Q: What does r2SCAN+SOC give for CaLa2Ag6 (P6/mmm) (-1.6% uniaxial strain along [11-20])?
A: The density of states within about 0.2 eV of the Fermi level is 0.699 states/eV per atom.

Q: What does r2SCAN give for cubic NiTa3 (Pm-3n) (in the Ta3Pd lattice)?
A: The bulk modulus is 167 GPa.

Task: estimate the PBEsol result for rhombohedral Al3Ga3InSb7 (R3m).
Answer: bulk modulus 51 GPa

Q: What does r2SCAN give for tetragonal CFe2SnW (P4/mmm) (in the Fe2CrCSn lattice)?
A: The density of states within about 0.2 eV of the Fermi level is 0.511 states/eV per atom, the spin polarisation near the Fermi level is -60.07 %, the shear modulus (Hill average) is 123.8 GPa, the Young's modulus (Hill average) is 319.5 GPa, the elastic constant C11 is 417.1 GPa and the elastic constant C12 is 187.3 GPa.

Q: What does HSE06 give for Cu2SnTe3 (Imm2) (at 2 GPa) (remark: doubtful)?
A: The calculated smallest direct gap is 0.375 eV.

Task: estimate the LDA result for monoclinic AgI4V (C2) (remark: doubtful: it includes the strain energy of another functional's geometry).
Answer: energy of formation -0.63 eV/atom

Task: estimate the TM result for trigonal S2Se4SnTa2 (P3m1) (remark: doubtful: it includes the strain energy of another functional's geometry).
Answer: energy of formation -0.66 eV/atom

Q: What does MVS give for La3Pd2Ge4 (C2/m) (+1% uniaxial strain along [010], other dimensions held)?
A: The density of states within about 0.2 eV of the Fermi level is 0.471 states/eV per atom.